When B on Al's site next to Be on Al's site in wurtzite AlN [P63mc] (charge 0, spin 1/2, about C1 symmetry, nucleus: Be with 3 N at 1.70 to 1.71 Å, part of the defect, 2.74 Å from the atom with the most spin) is calculated with HSE06, the smallest-magnitude principal ⁹Be hyperfine value is 0.04 MHz, the intermediate-magnitude principal ⁹Be hyperfine value is 1.61 MHz and the principal hyperfine value of Be-9, largest in magnitude is 1.65 MHz.